Heusler Pd2ScAl, r2SCAN structure by r2SCAN + Boltzmann transport with a constant mean free path (remark: this method missed its lab check; the lattice has imaginary phonons at 295 K in one or more functionals) → apparent carrier concentration from the magnitude of the mean Hall coefficient at 295 K 4.58 ×10²² cm⁻³, Hall-effect mobility at 295 K per nm of carrier mean free path 1.42 cm²/Vs
NH3 adsorbed on the Si/Ti termination of Ti5Si3(0001) by detailed balance with unit sticking on rev-vdW-DF2 (remark: this method missed its lab check on binding energies; the program warned about an electronic state) → log10 of the thermal desorption rate constant k_des in s⁻¹ at 200 °C 3.1, log10 of the thermal desorption rate constant k_des in s⁻¹ at 300 °C 5.2, log10 of the thermal desorption rate constant k_des in s⁻¹ at 400 °C 6.7
Ge in fcc Au: grain-boundary diffusion, Σ9 (221)[1-10] symmetric tilt by DFT (PBEsol) (remark: the same calculation in r2SCAN missed its lab check) → E_segr vs the solute in its ground-state site in bulk Au (<0 = bound) -0.39 eV
GaAs (F-43m), bismuth on an arsenic site at a coherent twin boundary (CTB) on (111), a rotation twin, charge 0 by r2SCAN (VASP) (remark: not checked against measurements) → segregation energy at the site closest to the fault plane (negative = bound) -0.030 eV
gaseous SnH3(CF3), name: trihydrido(trifluoromethyl)tin by PBE0-D3(BJ)//ωB97X-D3(BJ) (remark: not checked against measurements) → IE_v 11.11 eV, AIE 9.73 eV, adiabatic EA 0.29 eV, anion vertical electron detachment energy (VEDE) 1.90 eV
SiI3N(CH3)2(ads) → N(CH3)2(ads) + SiI3(ads) on ZrSi2(021) (Si termination, axis order c < a < b) by harmonic transition-state theory on RPBE//rev-vdW-DF2 (remark: the path may rise further; only an estimate, as no saddle converged) → log10 kb (s⁻¹ per site, unit coverages) at 300 °C 4.5, log10 γ at 300 °C, γ = reaction probability per gas-surface collision -10.1
aluminum-containing Σ = 3 (111)[1-10] symmetrical tilt (coherent twin) boundary in face-centred cubic Rh, 1.33 solute atoms per nm² by r2SCAN meta-GGA (remark: this method missed its lab check) → minimum segregation energy over all sites, relative to the most stable bulk Rh site (negative if bound) -0.09 eV
GaSb (F-43m), slip by 1/2[1-10] on (111), in the shuffle set, with 10×10²⁰ free electrons per cm³ by PBEsol on r2SCAN geometries (remark: not checked against measurements) → unstable stacking-fault energy, relaxed only along the normal 646 mJ/m²